First-principles data

formula, symmetry, system, method, result
Cd6S5Te, R3, -, r2SCAN, hole effective mass mh* harmonically averaged over directions 0.409 m₀
NbMo2CrN2, P4mm, (001)-plane biaxial strain: +3%, SevenNet-0 (machine-learned potential), V/N 12.3 Å³ per atom